Calculated properties

[PBEsol] CuBiSF2 (Cmcm), (100) surface, 5.8 Å film: conduction band minimum below the vacuum level = 4.08 eV
[r²SCAN] Ga7Al7O13F (R3): N(E) within ~0.4 eV of EF = 0.096 states/eV per atom
[LDA] ordered Sc0.5In0.5N (Pmmm), neutral nitrogen vacancy (next to 6 In), 24-atom cell, chemical potentials of the pure elements (remark: doubtful: it includes the strain energy of another functional's geometry): formation energy E_f = 2.14 eV
[AM05] Ru4IrNi2 (P3m1), Pt substituting for Ru (site 5 of 8), 12.5% Pt: N(E) within ~0.4 eV of EF = 1.237 states/eV per atom
[PBEsol] K2HOCl (P21/m), (010) surface, 8.3 Å film: IP = 4.76 eV
[PBEsol] Ti3ZnN2 (P63/mmc), neutral Zn vacancy, 48-atom cell: N(E) within ~0.4 eV of EF = 0.559 states/eV per atom
[r²SCAN] Mg2LaSi2 (I4/mmm), As substituting for Si, 4.17% As: N(E) within ~0.4 eV of EF = 0.393 states/eV per atom
[PBEsol] ordered In0.5Al1.5NP (Pm), substitutional tin on the indium site, on 1 of 4 sublattice sites: substitution energy E_sub = 0.86 eV
[PET-MAD-S 1.6 (machine-learned potential)] AsPd2PtSr (C2/m), substitutional lanthanum on the strontium site, on 1 of 6 sublattice sites: substitution energy E_sub = -1.10 eV
[LDA] (11-20)-oriented C4SiTiW2 surface (P3m1), 6.4 Å thin film (remark: doubtful: the cells may differ in a second way, such as a distortion that only some of them made, so their differences needn't come from the stated change): vacuum work function = 4.71 eV
[LDA] In4Al2P3As3 (P3m1), neutral P-on-Al antisite (site 1 of 2), 48-atom cell (remark: doubtful): total magnetic moment per cell = 0.001 Bohr magnetons
[optB88-vdW] TiV2, (10-10) thin film, with a thickness of about 13 Å: vacuum work function = 3.64 eV
[r²SCAN] (100)-oriented ordered Mg0.2Cd0.8Se surface (I-4), 19.1 Å thin film: conduction band minimum below the vacuum level = 4.91 eV
[PBEsol] AlFe3Ge (R-3m): V/N = 12.8 Å3/atom
[r²SCAN] VTaO4 (P21/c), (010) surface, 9.4 Å film: specific surface energy = 1.31 J/m²
[HSE06] Ge5Si3Sn4 (Cm), substitutional gallium on the tin site (site 2 of 4), Ga doping level: 6.25%: N(E) within ~0.4 eV of EF = 0.083 states/eV per atom
[PBEsol] ordered GeS0.2Se0.6Te0.2 (R3m) (remark: without LO-TO splitting): highest-frequency Γ mode without LO–TO splitting = 234 1/cm
[PET-OMat-S (machine-learned potential)] CoSc5 (C2/m): formation energy = -0.10 eV atom⁻¹
[PET-MAD-S 1.6 (machine-learned potential)] InZr7 (Fm-3m), neutral indium vacancy, 32-atom supercell, In-rich conditions: formation energy E_f = 3.16 eV
[r2SCAN+rVV10] ordered Ge0.5Si2.5N4 (I-4), neutral silicon vacancy (site 1 of 2), supercell size: 28 atoms: total magnetic moment per cell = 4 Bohr magnetons, largest on-site spin moment = 0.548 Bohr magnetons
[PBEsol+D3(BJ)] ClSbTe (P3m1), 2D sheet, 1 ML: CBM effective mass = 0.14 mₑ
[SOGGA] S8Ta2VW (Pmm2): N(E) within ~0.4 eV of EF = 0.478 states/eV per atom, largest on-site spin moment = 0.914 Bohr magnetons
[r²SCAN] Si (P21/m), (010) surface, 3.8 Å film, hydrogen-capped: conduction band minimum below the vacuum level = 2.53 eV
[PBEsol] Ti2S3 (P-31c): N(E) within ~0.4 eV of EF = 0.598 states/eV per atom